According to r2SCAN meta-GGA, CdS(11-20) surface (space group R3m) has an ionization energy of 6.3 eV. In the lab, CdS (phase not stated) shows an ionisation energy of 7.26 eV (photothreshold).
At the r2SCAN+U level, HfVO4 (space group Pca2_1) shows a bulk modulus of 159 GPa.